First-principles data

* orthorhombic Ag2 Ge1 Te3(100) [Cmc2_1, No. 36], AgTe termination above GeTe: r2SCAN+rVV10 γ_surf 0.28 J/m²
* Hf5TiN6 [C2/m], (10-1) surface, ending in Hf5TiN6 over Hf5TiN6: r²SCAN γ_surf 1.62 J/m²